Computed values

1. HfZr4N5 (hafnium zirconium nitride) [C2/m], C substituting for N (site 2 of 3), 1 in 15: PBE density of electronic states g(E) within roughly 0.4 eV on either side of the Fermi level 0.302 states/eV per atom
2. Na-Pb compound Na2Pb7 [P-3m1]: PBE density of electronic states g(E) within roughly 0.4 eV on either side of the Fermi level 0.529 states/eV per atom, highest zone-center phonon frequency of the computed cell 99.44 cm⁻¹